Calculated properties

double perovskite Ba2NaReO6
functional: SevenNet-0 (machine-learned potential)
E_f: -2.32 eV atom⁻¹

Ga4PAs3 (space group Cm, #8)
functional: r²SCAN
lowest optical-branch frequency at the BZ center (negative for an imaginary mode): 61.99 cm-1

HfGeSi4N8 (space group R3m, #160), (10-10) biaxial strain, ε∥ = -3%, ε⊥ = 0
functional: optB88-vdW
electron effective mass: 0.39 m₀

Li2NaAs (space group Fm-3m, #225)
functional: GGA-PBE
C44: 27.67 GPa
Poisson's ratio (Voigt–Reuss–Hill average): 0.212
polycrystalline longitudinal elastic wave velocity vl: 4.885 km/s
polycrystalline transverse sound velocity: 2.952 km/s
Debye temperature from elastic constants: 379.7 K